First-principles data

In6SSe4Te, two-dimensional crystal, uniaxial strain of +1.6% in the sheet plane, transverse to the shortest primitive vector; r²SCAN; resulting in-plane strain in the transverse direction: -0.425 %
CdCl4Mg, two-dimensional crystal, uniaxial strain of +1% in the sheet plane, transverse to the shortest primitive vector; GGA-PBEsol; resulting in-plane strain in the transverse direction: -0.300 %
AsBi3Se6, two-dimensional crystal, +2.4% uniaxial strain along the shortest lattice vector; GGA-PBE; resulting in-plane strain in the transverse direction: -0.665 %
S3SeW2, two-dimensional crystal, +4% uniaxial strain along the shortest lattice vector; GGA-PBE; resulting in-plane strain in the transverse direction: -0.899 %
Fe2STe, two-dimensional crystal, uniaxial strain of +1.2% in the sheet plane, transverse to the shortest primitive vector; GGA-PBEsol (remark: doubtful); resulting in-plane strain in the transverse direction: 0.107 %
HfTiSe2Te2, sheet, +1.2% uniaxial strain in its plane, at right angles to a shortest lattice vector; GGA-PBE; resulting in-plane strain in the transverse direction: -0.405 %
S3SeTi2, two-dimensional crystal, +1% uniaxial strain along the shortest lattice vector; LDA; resulting in-plane strain in the transverse direction: -0.333 %
HfSnSe2S2, sheet, +0.8% uniaxial strain in its plane, at right angles to a shortest lattice vector; GGA-PBE; resulting in-plane strain in the transverse direction: -0.175 %
Sb2Se3 (antimony(III) selenide), two-dimensional crystal, +1% uniaxial strain along the shortest lattice vector; GGA-PBEsol; resulting in-plane strain in the transverse direction: -0.496 %
ZrPtS4, sheet, +2% uniaxial strain in its plane, at right angles to a shortest lattice vector; GGA-PBEsol; resulting in-plane strain in the transverse direction: -0.215 %
BiSbSeTe2, sheet, +3% uniaxial strain along a shortest lattice vector; GGA-PBEsol; resulting in-plane strain in the transverse direction: -0.731 %
SeTeW, two-dimensional crystal, +1.5% uniaxial strain along the shortest lattice vector; GGA-PBE; resulting in-plane strain in the transverse direction: -0.463 %